TaHfW4Mo2 [P-4m2] by r²SCAN → volume per atom 16.5 Å^3/atom
Cr8AlIn [P-1, No. 2] by GGA-PBEsol (remark: not the ground state; doubtful: it relaxed to a cell whose proportions differ from the given one's by over 8%) → speed of sound (longitudinal, polycrystalline) 6.995 km/s, isotropic aggregate VS 3.782 km/s, θD from elastic constants 545.2 K
Ga4AsPSb2 [I-4, No. 82], +1.5% axial strain in the [100] direction by r²SCAN → E_strained − E_unstrained 1.395 meV atom⁻¹, uniaxial stress σ (positive in tension) 1.211 GPa
CdAsP [P3m1] by GGA-PBEsol → volumetric mass density 6.151 g/cc, average nearest-neighbor distance ⟨dNN⟩ 2.581 Å, cell length a 3.590 Å, c-axis lattice parameter 5.281 Å, mean distance between the cadmium site and the 12 closest atoms 3.222 Å
La2Pd2GaAs [P-6m2] by rev-vdW-DF2 → volume per atom 23.1 Å^3/atom
In4PAs2Sb [P-42m, No. 111] by GGA-PBEsol → volume per atom 29.0 Å^3/atom
TaV5 [Cmmm, No. 65], with the lattice vectors of TaW5 by r²SCAN → density of electronic states g(E) within roughly 0.2 eV on either side of the Fermi level 1.912 states/eV per atom, directionally averaged bare plasma frequency 5.623 eV, direction-averaged ρλ 5.255 10⁻¹⁶ Ω m²
Na2Ga2O2SSe [Pm, No. 6], -1% (001) biaxial strain by GGA-PBEsol → softest optical mode frequency at q = 0 (negative if unstable) 71.22 cm-1, mean electronic dielectric constant ε∞ 4.071, directionally averaged long-wavelength refractive index 2.018
TiMoGe2 [Imm2, No. 44] by GGA-PBEsol → softest optical mode frequency at q = 0 (negative if unstable) 64.72 cm-1
RbKTl2Ag4Te4 [C2/m, No. 12] by r²SCAN (remark: without LO-TO splitting) → highest optical phonon frequency at Γ 145 cm-1
Y3PdAg2 [C2/m, No. 12] by r2SCAN+rVV10 → computed energy band gap 0.00 eV
Sr8Sb3As [Amm2, No. 38] by r²SCAN → computed energy band gap 0.00 eV
Ag2UO4 [I4/mmm, No. 139] by GGA-PBEsol → formation energy per atom -1.67 eV/atom
Ge2Sn4SiC [Amm2], +0.8% uniaxial strain along [100] by GGA-PBEsol (remark: without LO-TO splitting) → highest optical phonon frequency at Γ 494 cm-1
BaSrCrTaO6 [F-43m, No. 216] by HSE (remark: not the ground state) → net spin moment 0.30 μB per atom
AuSbF6 [R-3, No. 148] by GGA-PBEsol → volume per atom 17.2 Å^3/atom
Li2AuAs [Cmcm] by GGA-PBEsol → volume per atom 17.0 Å^3/atom
BaLaCu2Sn2 [P-3m1, No. 164] by GGA-PBEsol → in-plane ρλ product 26.42 10⁻¹⁶ Ω m², ρλ along the c-axis 48.48 10⁻¹⁶ Ω m², Poisson's ratio (Hill) 0.273, speed of sound (longitudinal, polycrystalline) 3.655 km/s, isotropic aggregate VS 2.042 km/s, θD from elastic constants 228.3 K
SrSeO4 [I41/a, No. 88], -2.25% (001) biaxial strain by HSE → computed energy band gap 5.94 eV
Cd2Hg2ZnSe5 [Cm, No. 8], +1.5% (001) biaxial strain by HSE → computed direct band gap 0.821 eV, E_strained − E_unstrained 2.487 meV atom⁻¹, average in-plane stress (σxx + σyy)/2 (tensile > 0) 0.948 GPa
CdSe [I4/m, No. 87] by PET-OMat-S (machine-learned potential) (remark: without LO-TO splitting) → highest optical phonon frequency at Γ 208 cm-1
Al6As5Sb [P3m1], on the lattice of Ga6As5Sb by HSE → computed energy band gap 1.36 eV
BaSrCdP2 [Cmc21, No. 36] by PBE0 → bulk elastic modulus 45 GPa
GeC [P42/mnm] by GFN1-xTB (tight binding) → volume per atom 13.1 Å^3/atom